Calculated properties

optB88-vdW run on Br4 C6 O6 Ru2 (C2/m), applied [100]–[010] shear of +3.6% finished: computed energy band gap = 2.3 eV